First-principles data

Sr2HgO2Br2 (C2/m) by DFT-LDA => computed direct band gap 3.530 eV
ZnSiPSb (Cc), biaxial ε∥ = +0.75%, (001) plane by PBEsol+D3(BJ) => computed direct band gap 0.687 eV
Lu2C3N6 (R-3c), -0.8% uniaxial strain parallel to [1-100] by HSE => computed direct band gap 5.521 eV
ScGaN2 (R-3m), P = 5 GPa by M05-2X => computed direct band gap 7.386 eV